* Sr2CaMoO6 [Fm-3m], at 4.5 GPa: PBE mean electron effective mass 0.86 electron masses